Computed values

- tetragonal V4W3Mn (P4/mmm), neutral vanadium-on-manganese antisite defect, supercell size: 32 atoms, reference: pure elements: SOGGA11 (remark: doubtful: it includes the strain energy of another functional's geometry) formation enthalpy 0.60 eV
- monoclinic Zr5NbC5 (C2/m), (100) face, film 14.7 angstroms in thickness: vdW-DF3-opt2 density of states N(E) averaged over approximately EF ± 0.2 eV 0.409 states/eV per atom
- tetragonal Mg8HfZr3Pb4 (I4/mmm): DFT-PBEsol bulk modulus B 68 GPa
- LaPd2GaGe (P4/nmm), (100) surface, 8.6 Å film: r2SCAN+rVV10 calculated band gap Eg 0.00 eV
- InAlSeS (Cm): hybrid DFT (HSE06) density of states N(E) averaged over approximately EF ± 0.4 eV 0.055 states/eV per atom
- LiTl2GaF6 (P-3m1), (11-20) surface, 5.9 Å film: HSEsol (remark: doubtful: it includes the strain energy of another functional's geometry) γ_surf 0.07 J m⁻²
- orthorhombic BaMgO2 (Pnma), (010) face, film 6.9 angstroms in thickness: hybrid DFT (HSE06) (remark: doubtful: the cells may differ in a second way, such as a distortion that only some of them made, so their differences needn't come from the stated change) calculated lowest direct band-gap energy E_dir 3.296 eV
- trigonal ZrTi3C2S2 (P3m1), C(S)⁰ (next to 6 Ti), 32 atoms per supercell: DFT (r2SCAN) average displacement of first-nearest-neighbor atoms away from the defect site -0.170 Å, largest host-atom relaxation distance 0.177 Å